Computed values

According to LAK on r²SCAN geometries, an O atom (bonded to 1 In, 1 Ga and 1 Zn; 3.40 Å from the defect) at an O vacancy holding one H (charge -1; as H on metal; the missing O was bonded to 2 In and 1 Zn; nearest metals In at 1.6 Å, In at 1.8 Å, Zn at 2.2 Å, Zn at 2.6 Å and In at 3.4 Å) in low-density amorphous structure of InGaZnO4 at 5.24 grams per cubic centimetre (remark: such values missed their lab check; a learned potential made the glass; metals trap two of the electrons, and in HSE06 such forms are almost never as stable as charge +1) has a quadrupole coupling C_Q of ¹⁷O of -4.07 MHz.

According to r²SCAN+rVV10, the Rh_6 cluster on α-cristobalite SiO2(101) with 4.9 Si-CH3 groups per nm² (remark: this method missed its lab check; reactions weren't searched for, so a lower one may exist) has an energy of a form that breaks surface bonds, relative to the lowest intact form of -0.32 eV.

At the harmonic transition-state theory on optB88-vdW//rev-vdW-DF2 level, the reaction Ru(acac)2(CO)2* + H* → Ru(acac)(CO)2* + Hacac* on Ru(0001) precovered with 5.0 H per nm² (1.59 nm² cell, Hacac: acetylacetone (enol), acac: acetylacetonate) (remark: the same calculation in rev-vdW-DF2 missed its lab check on clean surfaces' barriers; the search may have missed a lower arrangement of the layer; only an estimate, as no saddle converged; may be too fast, as any rise to the separated fragments isn't counted) shows a log10 of the forward rate constant in s⁻¹ (200 °C, per site at unit coverages) of -0.3, a log10 of the forward rate constant in s⁻¹ (300 °C, per site at unit coverages) of 2.2 and a log10 of the forward rate constant in s⁻¹ (400 °C, per site at unit coverages) of 4.0.